{"compound": "CaPd2Cu3", "space_group": "No. 191", "system": "(11-21) surface", "method": "DFT-r2SCAN", "remark": "on (11−21), C next to Cu and Pd, O to Ca and Cu", "r2SCAN E_act for CO2_ads dissociation [eV]": 0.27, "DFT-r2SCAN transition-state energy for bond cleavage in CO2 [eV]": -0.83}
{"compound": "ErPdIn", "space_group": "No. 189", "method": "DFT-r2SCAN", "rigidity modulus [GPa]": 33, "tensile modulus [GPa]": 88}